Calculated properties

regular Si-Si bond site near the interface in model 2 of the SiO₂/Si(001) stack, 1.9 Å into the Si from interface 1, total charge 0, reaction: Si-Si + HF → Si-F + H-Si
functional: HISS
remark: one path at one site in one model; an end point may not be fully relaxed; the path dips below its start; the reactants have a lower arrangement; not checked against measurements
energy of the reaction-path starting point relative to the neutral site and HF at infinite separation: 0.07 eV

a 5-atom Ni cluster on bare AlN(10-10), lowest form found, unreacted with the surface
functional: rev-vdW-DF2
remark: the same calculation in r2SCAN+rVV10 missed its lab check
energy gain per atom on clustering of isolated adatoms (positive if clustering is favourable): 0.80 eV
detachment energy of one atom to an isolated adatom: 1.21 eV

ordered Mg₀.₂₅Zn₀.₇₅Se (space group P4̄3m, cubic), Ge_Mg center, atomically ordered alloy
functional: DD-RSH-CAM
remark: a charge may not be stable
(2+/+) defect level above the top of the valence band: 1.78 eV
(2+/+) defect level below the bottom of the conduction band: 1.59 eV
(+/0) defect level above the top of the valence band: 1.96 eV
(+/0) defect level below the bottom of the conduction band: 1.41 eV

thermal ALD of Ni on Ni(111) from Ni(CH2CHCH2)2, then chd, doses: 10 Pa for 2 s then 100 Pa for 10 s, with 5 s purges, chd: 1,3-cyclohexadiene
functional: a mean-field microkinetic model on optB88-vdW//rev-vdW-DF2 (worse than guessing on published processes)
remark: this model missed its lab check; the model has no sink for the precursor's carbon, so any that stays limits growth; no growth of Ni, with solid C favoured; that may be false, as this functional puts deposition too far uphill
net Ni gain per ALD cycle at a substrate temperature of 100 °C: 0.00 atoms/nm²
net Ni gain per ALD cycle at a substrate temperature of 200 °C: 0.00 atoms/nm²
net Ni gain per ALD cycle at a substrate temperature of 300 °C: 0.00 atoms/nm²

m-HfO₂(1̄11) fluorinated to 18.3 F per nm², ligand transfer F* + PCl3 → Cl* + PFCl2, which hands Cl to a top Hf atom (originally bonded to 5 F and 3 O), 1.31 nm² slab cell
functional: r2SCAN+rVV10
remark: not checked against measurements; the starting site has a lower form; the surface is metastable, as it has a lower form
reactant adsorption energy before reaction (negative means binding): -0.56 eV
reaction energy to the adsorbed products, referenced to the separated reactants, excluding desorption: 0.14 eV
reaction energy from the separated reactants to the separated products, in the surface's lowest form found: 0.12 eV

GaN(101̄0) with one NH₂ on each surface Ga atom and one H on each surface N atom, O atom (in C5H7O2, which has no bond to the surface; bonded to C; accepting 3 H bonds from N; one of 2 alike) of reacted acetylacetone (enol) (split into C5H7O2 (with no bond to the surface) and H (on N)), adsorbed at an areal density of 1.01/nm²
functional: HSE06 ΔSCF on r2SCAN+rVV10 geometries
remark: not checked against measurements; other products may be lower
shift in oxygen 1s binding energy from that of oxygen bonded to carbon in acetylacetone vapor: -2.31 eV

diamond cubic Si (space group Fd-3m), Sn on Si's site next to interstitial C, net spin 0 μB at charge 0 and 1 μB at charge -1
functional: DD-r2SCAN
(0/-) defect level above the top of the valence band: 1.00 eV
(0/-) defect level below the bottom of the conduction band: 0.15 eV

amorphous SiO₂ with 4.1×10¹⁴ F atoms/cm², etch step (*O)SiF3 + CF3(g) → *OCF3 + SiF3(g) (CF3• breaking the last Si-O back bond, from the O side; once the site has reacted with 1 HF), initial Si site coordination: 3 F at 1.56/1.56/1.57 Å + 1 O at 1.60 Å, A_cell = 1.45 nm²
functional: r2SCAN+rVV10
remark: this method missed its lab check on barriers; one patch of a glass that a learned potential made; one site of one small amorphous model; semilocal DFT tends to lower or remove radicals' barriers; the surface is metastable, as it has a lower form
ΔE‡ relative to the adsorbed state: 2.34 eV
ETS relative to the separated reactants: 2.11 eV
ETS − E_products(ads): 0.48 eV

amorphous Ta2O5 with 4.7 OH per nm², C atom (in C8H19N2Ta; bonded to 3 H and C; one of 5 alike) of the adsorbed product of the step O-H* + O-Ta(NtBu)(NEt2)2* → (O)2Ta(NtBu)(NEt2)* + HNEt2 (earlier: Ta(NtBu)(NEt2)3 binds at O-H and loses NEt2 as HNEt2), coverage 0.79 per nm²
functional: r2SCAN ΔSCF on r2SCAN+rVV10 geometries
remark: its lab check passed, but had no case like this; one small patch, and a learned potential made the glass; the surface is metastable, as it has a lower form; the product may have lower forms
binding energy Eb of the carbon 1s level with respect to the vacuum level of the surface without adsorbates (calibrated to one measured line): 289.10 eV

clean Si(001)-(2×1) with a top layer of Sb, neutral S atom on Si's site, in-plane supercell area 2.36 nm²
functional: r2SCAN+rVV10
remark: this method missed its lab check; may include the trapping of the dopant's carrier
energy of the atom in the fourth layer under a dimer row relative to the ninth layer: 0.05 eV
energy of the atom in the sixth layer relative to the ninth layer: -0.03 eV

bare Cu(111), one impact of a neutral 5 eV O atom, incident along the normal, on a line that passes 0.71 Å from Cu at the top and 1.90 Å from Cu at the top, slab at 0 K, depths below the host's highest atom, negative above it
functional: r2SCAN molecular dynamics
remark: the total energy wasn't well conserved; one trajectory, not a mean
ΔE_pot(t = 1.2 fs): 0.17 eV
ΔE_pot(t = 9 fs): -1.67 eV
ΔE_pot(t = 15.8 fs): -3.32 eV
ΔE_pot(t = 22.2 fs): 1.12 eV
ΔE_pot(t = 24.7 fs): -1.79 eV
ΔE_pot(t = 32.5 fs): -3.73 eV

Au (space group Fm3̄m, cubic), Sn on Au's site at the coherent twin boundary on (111)
functional: r2SCAN (VASP)
remark: this method missed its lab check
Δγ per 1% of sites (dilute random solution estimate): -1.5 mJ/m²

otherwise clean GaP(110), reaction AsH3(g) + CH3* → AsH2* + CH4(g) (exchange with a surface group; the molecule's H atom bonds to the surface group's C atom, and the rest of the molecule stays on the surface) at a surface Ga atom, a neighbouring P bears H, 1.25 nm² cell
functional: r2SCAN+rVV10
remark: its k-points omit Γ, so the gap may be too wide
slab LUMO energy relative to vacuum after the reaction step (any gaseous product removed): -3.87 eV

diamond-cubic Ge (space group Fd3̄m, cubic), Mnᵢ center, at the measured lattice, charge +2, spin 5/2, about Td symmetry, nucleus: Mn with 10 Ge at 2.57 to 2.88 Å, part of the defect and with the most spin
functional: HSE06
spin-up minus spin-down electron count in the atom's Voronoi cell: 4.384 electrons
l = 0 projected spin population in the atom's PAW sphere: 0.032 electrons
local p-channel spin population (PAW-sphere projection): 0.030 electrons
d contribution to the site's PAW-sphere spin magnetisation: 4.168 electrons

Ga-site Mg paired with Ga-site Hf at the (213̄0) 180° domain boundary in GaN (wurtzite), IDB* model, kink interval 2½ cells, step mechanism: kink motion, charge: 0, sites: (0.333, 0.667, 0) and (-0.667, -0.333, 0) in nonpolar parent cell coordinates, wall area per defect: 87 Å²
functional: r2SCAN+rVV10
remark: not checked against measurements
overall migration barrier of the domain wall past the defect in the easier direction: 1.273 eV
highest overall energy barrier for domain-wall motion past the defect in the harder direction: 1.347 eV
domain-wall motion barrier without the defect, for the same wall area: 1.138 eV

bare InAs(110), W atom (in F5W; bonded to 5 F, and to As of the surface) of the adsorbed product of the step WF6 → WF5* + F*, coverage 0.64 per nm²
functional: PBEsol ΔSCF on r2SCAN+rVV10 geometries
remark: not checked against measurements; the product may have lower forms; less sure, as electrons probably drifted into a level that the hole pulls down; less sure for a transition metal in a compound
W 4f7/2 CLS relative to W coordinated to 6 F in an isolated WF₆ molecule: -5.60 eV

zinc-blende ZnS(110), with one H2S for each top Zn, a third of them split into SH and H, recoil ejection of Zn(SH) from the surface, single 10.83 eV recoil event, entire Zn(SH) fragment knocked perpendicularly away from the surface, initially held by 3 Zn–S bonds with its Zn atom 2.71 Å lower than the highest atom, lateral cell area 1.22 nm², 0 K
functional: r2SCAN molecular dynamics
ΔE_pot(t = 92.92 fs): 5.27 eV
ΔE_pot(t = 112.72 fs): 5.88 eV
ΔE_pot(t = 134.72 fs): 6.41 eV
ΔE_pot(t = 161.12 fs): 6.95 eV
ΔE_pot(t = 191.92 fs): 7.00 eV
ΔE_pot(t = 229.32 fs): 7.32 eV

amorphous In-Ga-Zn oxide (In:Ga:Zn = 5:1:6), In atom (with a share of the trapped electrons; neighbours O at 2.10, 2.15, 2.18 and 2.58 Å; nearest metal Zn at 2.65 Å; 4.13 Å from the defect) at interstitial H (charge -1; as a hydroxyl; nearest metals Zn at 2.5 Å, Zn at 2.6 Å, Ga at 2.6 Å, Zn at 2.7 Å and Zn at 3.0 Å)
functional: r2SCAN
remark: not checked against measurements; a learned potential made the glass; it may ionize in a larger cell; metals trap two of the electrons, and in HSE06 such forms are almost never as stable as charge +1; includes a lasting rearrangement of the glass; without the cell's charged background, about 0.2 eV higher per unit of positive charge; with the core hole its sign may differ
initial-state In 1s binding energy relative to the average for indium in the defect-free film: 0.38 eV
initial-state ΔBE(In 1s) vs. the same atom without the defect: 0.06 eV

C11b MoSi₂ (112)[11̄0] symmetric tilt GB with Mg on Mo sites, 1.22 solutes per nm² of boundary
functional: RPBE
remark: not checked against measurements
most-stable-site segregation energy, bulk MoSi₂ same-site reference, negative when bound: -1.13 eV

amorphous indium gallium zinc oxide with an atomic ratio of In:Ga:Zn = 2:3:1, O atom (bonded to 2 In and 2 Zn; 3.16 Å from the defect) at an O vacancy (charge +2; the missing O was bonded to 2 Ga and 1 Zn; nearest metals Ga at 1.7 Å, Ga at 2.3 Å, Zn at 2.5 Å, Ga at 3.4 Å and Zn at 3.7 Å)
functional: LAK on r2SCAN geometries
remark: such values missed their lab check; a learned potential made the glass; includes a lasting rearrangement of the glass
NQCC C_Q for ¹⁷O: 2.12 MHz

Al(CH3)3 adsorbed on Al/Sc-terminated Al3Sc(111) precovered with 2.5 (MeCp) per nm², 2.03 nm² cell
functional: optB88-vdW//rev-vdW-DF2
remark: the same calculation in rev-vdW-DF2 missed its lab check on clean surfaces; the surface itself rearranges; may include a further rebuilding of the surface; the clean surface's cell may differ in width; it binds differently on the clean surface
ΔΔE_ads vs. clean surface (positive = weaker binding): 0.31 eV

gaseous P(NHMe)3, name: tris(methylamino)phosphine
functional: ωB97X-D3(BJ)
shortest center-to-ligand P-N distance: 1.692 Å
maximum P–N distance (central atom to ligand): 1.726 Å
minimum N-P-N angle: 94 deg
widest angle at phosphorus between two P–N bonds: 109 deg

amorphous ZnSnO3, reaction Sn-O + HF → Sn-F + H-O of one molecule with one Sn-O bond, at one 2.05 Å bond picked for a low transition state, with the attacked Sn bonded to 6 O, and the leaving O to 3 Sn at angles of 109° and 144° to the bond
functional: r2SCAN+rVV10
remark: a learned potential made the glass; rough, as the saddle's unstable mode wasn't resolved; the attacked bond doesn't fully break; the energy may include a settling of the glass
ΔE_ZPE at the TS (vs. free gas + empty glass): 0.02 eV

aqueous conversion of [WO(C2H4NO2)(OH)2(H2O)] (distorted octahedral, doublet, ligand bound by 1 amine N and 1 carboxyl O) to [WO(C2H5NO2)(OH)3] (trigonal bipyramidal, doublet, ligand bound by 1 carboxyl O, protonated at amine N), balanced by liquid water; ligand, in any protonation state: glycinate
functional: ωB97M-V/SMD//B3LYP-D4 with no outer waters
remark: not checked against measurements
standard Gibbs energy change at 25 °C: 6.1 kJ/mol

amorphous In-Ga-Zn oxide (In:Ga:Zn = 1:2:1), O atom (bonded to 2 In and 2 Ga; 3.71 Å from the defect) at interstitial H (charge -1; as H on metal; nearest metals Zn at 1.6 Å, Zn at 1.8 Å, Zn at 2.9 Å, In at 3.3 Å and Ga at 3.5 Å)
functional: HSE06 on r2SCAN geometries
remark: such values missed their lab check; a learned potential made the glass; usually not the lowest form at this charge; includes a lasting rearrangement of the glass
NQCC C_Q for ¹⁷O: 3.10 MHz

oxidative attack of H₂O₂ on the Zn–Te bond of the Zn(OH)(H₂O)₂–TeH cluster model of ZnTe in water, reactants plus 3 explicit H2O, etchant conc. 1 M, multistep oxidative route
functional: LC-ωPBE-D3(BJ)/SMD//B3LYP-D4
remark: this method missed its lab check; includes the metal's uptake of water; the metal may hold too few waters
ΔG of the reactant complex vs. separated reactants (25 °C): -2.1 kJ/mol
ΔG_TS1 referenced to the separate reactants (Zn–O bond making and H transfer, T = 25 °C): 33.8 kJ/mol
ΔG(INT) relative to isolated reactants (bond unbroken, new metal-bound group other than H₂O, T = 25 °C): 2.0 kJ/mol
G_rel of TS2 (Te–O formation, Zn–Te and O–O scission, H-transfer, 25 °C, zero at isolated reactants): 118.8 kJ/mol
relative free energy of the product complex (PC) at 25 °C, with the sum of the isolated reactants set to zero: -195.2 kJ/mol

hexagonal La₂O₃, Sr_La-Si_La pair, in the q = 0 charge state
functional: r2SCAN
Bader effective charge of an individual O atom at a distance of 1.2 Å from the defect center: -1.55 e
Bader effective charge of an individual O atom at a distance of 1.7 Å from the defect center: -1.57 e
⟨q_Bader⟩ over 2 O atoms at 2.9 Å from the defect centre: -1.56 e
⟨q_Bader⟩ over 2 O atoms at 3.0 Å from the defect centre: -1.38 e
⟨q_Bader⟩ over 2 La atoms at 3.3 Å from the defect centre: 2.09 e
⟨q_Bader⟩ over 2 O atoms at 3.3 Å from the defect centre: -1.44 e

amorphous In-Ga-O with In:Ga = 1:5, Ga atom (bonded to 4 O; 3.68 Å from the defect) at an O vacancy holding two H (charge 0; as two H on metals; the missing O was bonded to 3 Ga; nearest metals Ga at 1.9 Å, Ga at 1.9 Å, Ga at 2.1 Å, Ga at 3.1 Å and Ga at 3.6 Å)
functional: LAK on r2SCAN geometries
remark: such values missed their lab check; a learned potential made the glass
⁷¹Ga quadrupolar coupling constant C_Q: 28.6 MHz

monoclinic (P21/c) Hf₀.₅Zr₀.₅O₂ with Se on 6.25% of the anion sites, zero pressure, one Hf₁₆Zr₁₆O₆₀Se₄ SQS
functional: r2SCAN+rVV10
lattice angle β: 98.8 deg
volume/cation: 35.71 Å3

substitutional Si on the C site near the SiO₂/4H-SiC(11̄00) interface, 5.6 Å inside the 4H-SiC as measured from interface 2, site with 4 bonds to Si
functional: HSE06
remark: one site in one model; shallow levels aren't counted
equilibrium defect charge at EF − EV = 0, referenced to the 4H-SiC valence band: 1 e
stable charge state for EF at the 4H-SiC conduction band minimum: 0.00 e

antipolar Pbca Hf₀.₅Zr₀.₅O₂ (211) slab in vacuum (5 cation layers), alternating Hf/Zr planes, 2 F substituting for each of 4 O per 90 Å² per side, indexed to a 10.0 × 5.2 × 5.1 Å cell
functional: one-shot HSE06 on r2SCAN+rVV10 orbitals and geometries
remark: not checked against measurements
specific surface energy (mean of both faces, relative to the crystal and free HF and H2O at 0 K): -0.19 J m⁻²
energy with respect to the bulk monoclinic (P21/c) phase and isolated HF and H₂O molecules at 0 K: 1.3 meV per cation
E(parent bulk) − E(monoclinic P21/c bulk): 54.8 meV per cation
reaction energy ΔEr of the pristine film with HF, releasing H₂O, per O replaced by 2 F (negative if favourable): -1.946 eV
Δ(E_vac − E_VBM) relative to the bare film (bulk VBM, mean of the two faces): 0.81 eV

elementary reaction SiHCl₃* → SiCl₃* + H* on the Si-terminated (111) surface of C54-phase TiSi₂ at a preadsorbed Br coverage of 8.8 nm⁻², slab cell with a surface area of 1.36 nm²
functional: optB88-vdW//rev-vdW-DF2
remark: the same calculation in rev-vdW-DF2 missed its lab check on clean surfaces' barriers; the layer has a lower arrangement that the search missed; the surface itself rearranges; the search may have missed a lower arrangement of the layer; may include a further rebuilding of the surface; the layer is metastable
transition-state level on the energy profile, with the gas-phase reactant as zero: 1.17 eV